compound & symmetry & theory & result \\
\hline
Ba3InGaGe2 & Imm2 & r²SCAN & 5p-projected electron count per Ba site in the occupied bands 6.0; band center ε_5p − EF of occupied Ba states -14.01 eV; 5s-projected electron count per In site in the occupied bands 1.2; band center ε_5s − EF of occupied In states -5.77 eV; 5p-projected electron count per In site in the occupied bands 2.5; band center ε_5p − EF of occupied In states -2.56 eV \\
Sn₄AuPd₃Y₂ & P-4m2 & r²SCAN & 4d-projected electron count per Y site in the occupied bands 2.0; band center ε_4d − EF of occupied Y states -2.12 eV; 4d-projected electron count per Pd site in the occupied bands 9.3; band center ε_4d − EF of occupied Pd states -3.53 eV; 5d-projected electron count per Au site in the occupied bands 9.6; band center ε_5d − EF of occupied Au states -5.19 eV \\
TiAgPS₅ & P-1 & r2SCAN+rVV10 & 4d-projected electron count per Ag site in the occupied bands 9.7; occupied Ag 4d band center relative to the valence band maximum -3.31 eV; 3d-projected electron count per Ti site in the occupied bands 2.6; occupied Ti 3d band center relative to the valence band maximum -2.76 eV; 3p-projected electron count per P site in the occupied bands 2.8; 3p-projected electron count per S site in the occupied bands 4.5 \\
ScPt2Al & Pmmm & r²SCAN & 3d-projected electron count per Sc site in the occupied bands 1.8; band center ε_3d − EF of occupied Sc states -2.62 eV; 5d-projected electron count per Pt site in the occupied bands 9.0; band center ε_5d − EF of occupied Pt states -4.09 eV; 3p-projected electron count per Al site in the occupied bands 2.3; band center ε_3p − EF of occupied Al states -4.95 eV \\